DFT results

wolframite-type gallium tantalate ((010) biaxial strain, ε = +2%) was studied in r²SCAN, where its conduction-band effective mass equals 0.93 m_0.

Within PET-OMat-S (machine-learned potential), orthorhombic Al₂ZnNi₅ in Cmmm is found to have a lowest Γ-point phonon frequency excluding acoustic modes (imaginary reported as negative) of 115.6 cm⁻¹.

trigonal NiRbO₆I in P312 (at 4.5 gigapascals) was studied in DD-RSH-CAM, where its computed band gap equals 4.80 eV.

Within MACE-MPA-0 (machine-learned potential), orthorhombic Ni₄TaZr₂Si₄ in Imm2 (remark: without LO-TO splitting) is found to have a highest Γ-point phonon frequency of 380 cm⁻¹.

trigonal AlIn₂N₂Sb in P3m1 was studied in LAK (remark: doubtful), where its density of states N(E) averaged over approximately EF ± 0.4 eV equals 0.139 states/eV per atom.

Within r2SCAN+D4, hexagonal close-packed argon is found to have an atomic volume of 37.6 Å3/atom.

Within PBEsol, cubic ZrFe₄Hf in F4̄3m (-1% uniaxial strain parallel to [001]) is found to have a total magnetic moment per atom of 0.97 μ_B/atom.

Within rev-vdW-DF2, trigonal PbSiP₂ in P3m1 ((0001) biaxial strain, ε = -3%) is found to have a lattice parameter a of 3.637 Å, a unit-cell parameter c of 8.669 Å, a density of 4.971 g/cm3, an average nearest-neighbour interatomic distance of 2.345 Å, a shortest Pb–neighbor distance in the first coordination shell of 2.629 Å and a longest Pb–X distance (X = first-shell neighbor) of 2.629 Å.